DFT results

Si(111), with one OH on each top Si atom, reaction O-H* + InMe3 → O-InMe2* + CH4 (first ligand exchange), 1.15 nm² cell by HSE06-D3(BJ)//r2SCAN+rVV10 (remark: its k-points omit Γ, so the gap may be too wide) -> position of the reacted slab's lowest empty electronic state relative to E_vac after release of any product gas -3.10 eV
α-cristobalite SiO2(101) at a hydroxyl coverage of 4.9 nm⁻² (one OH per silanol Si), reaction O-H* + Si(OEt)4 + H2O → O-Si(OEt)3* + EtOH + H2O (first ligand exchange), 1.63 nm² cell by HSE06-D3(BJ)//r2SCAN+rVV10 -> position of the reacted slab's lowest empty electronic state relative to E_vac after release of any product gas -0.79 eV
β-Si3N4(0001) surface with 6.0 Si-H and 6.0 NH groups per nm², etch step (*N)2(*NH)SiH + HF(g) + NH3(g) → (*N)2SiHF···*NH2 + NH3(g) (HF adding across the Si-N back bond (to *NH), with NH3 as the proton's relay), 1.50 nm² cell by HSE06-D3(BJ)//r2SCAN+rVV10 -> bottom of the slab's unoccupied states relative to vacuum at the end of the step, with any evolved gas removed -1.06 eV
hydroxylated α-Al2O3(0001), with 15.3 bridging OH per nm², reaction O-GaMe2* + H2O → O-GaMe(OH)* + CH4 (co-reactant's ligand exchange; following O-H* + GaMe3 → O-GaMe2* + CH4; the grafted Ga is bonded to one O and one OH of the surface), 1.37 nm² cell by HSE06-D3(BJ)//r2SCAN+rVV10 -> position of the reacted slab's lowest empty electronic state relative to E_vac after release of any product gas -1.07 eV
H/Ge(111) at a coverage of one H on every top-layer Ge atom, etch step (*Ge)3Ge(OH) + H2O(g) + H2O(g) → (*Ge)2Ge(OH)2 + *GeH + H2O(g) (H2O breaking the Ge-Ge back bond, with a second H2O as the proton's relay), 1.25 nm² cell by HSE06-D3(BJ)//r2SCAN+rVV10 (remark: its k-points omit Γ, so the gap may be too wide) -> bottom of the slab's unoccupied states relative to vacuum at the end of the step, with any evolved gas removed -3.16 eV
H-covered Si0.5Ge0.5(100) surface (2×1, 1 H on each dimer atom), etch step (*Si)2Si(OH)2 + H2O(g) + H2O(g) → (*Si)Si(OH)3 + *SiH + H2O(g) (H2O breaking the Si-Si back bond, with a second H2O as the proton's relay; once the site has reacted with 1 H2O), at the Si that starts bonded to O at 1.64, O at 1.65, Si at 2.36 and Si at 2.36 Å, whose 2.36 Å bond breaks, 1.22 nm² cell by HSE06-D3(BJ)//r2SCAN+rVV10 (remark: its k-points omit Γ, so the gap may be too wide; one random arrangement of the alloy) -> bottom of the slab's unoccupied states relative to vacuum at the end of the step, with any evolved gas removed -3.16 eV
AlN(0001) otherwise covered with H, reaction N2H4(g) + C2H5* → N2H3* + C2H6(g) (exchange with a surface group; the molecule's H atom bonds to the surface group's C atom, and the rest of the molecule stays on the surface) at a surface Al atom, H on three top atoms in four, a neighbouring Al bears H, 1.00 nm² cell by r2SCAN+rVV10 (remark: its k-points omit Γ, so the gap may be too wide; the surface rearranged as it relaxed) -> position of the reacted slab's lowest empty electronic state relative to E_vac after release of any product gas -3.00 eV
(0001) face of 4H-SiC with one hydrogen atom bonded to every surface silicon atom, etch step (*C)3Si• + CH3Cl(g) → (*C)3SiCl + CH3(g) (the dangling bond taking Cl from CH3Cl), 0.98 nm² cell by HSE06-D3(BJ)//r2SCAN+rVV10 (remark: on the hexagonally stacked one of this polytype's two terraces) -> bottom of the slab's unoccupied states relative to vacuum at the end of the step, with any evolved gas removed -3.25 eV